First-principles data

We ran DD-PBE0 on HSE06 geometries on tin-site calcium (CaSn) in cassiterite (SnO2) (charge 0, spin 1, about C2v symmetry, nucleus: Sn with 6 O at 2.00 to 2.09 Å, 3.67 Å from the atom with the most spin, mean of 4 alike) (remark: the isotropic part lacks core polarization) and found that its isotropic ¹¹⁹Sn hyperfine coupling a is 7.66 MHz and its axial ¹¹⁹Sn hyperfine coupling b (A∥ = a + 2b) is -0.53 MHz.